* AlGaB$_{3}$N$_{5}$ in R3m, at 20 GPa: PET-OMAD-S (machine-learned potential) mean atomic volume 7.3 Å³ per atom
* Ga3BP4 in R3m: mTASK hole conductivity effective mass (directional harmonic mean) 0.241 m_0
* ordered Hf$_{0.5}$Ti$_{0.5}$Se$_{2}$ in P2$_{1}$: DFT-HSE06 (remark: doubtful: it includes the strain energy of another functional's geometry) energy of mixing ΔE$_{mix}$ (reference states: HfSe$_{2}$ and TiSe$_{2}$, both in space group P21/c) 13.34 meV atom⁻¹
* MgGd3O in Pm-3m: MACE-MPA-0 (machine-learned potential) (remark: not the ground state) formation enthalpy -1.21 eV atom⁻¹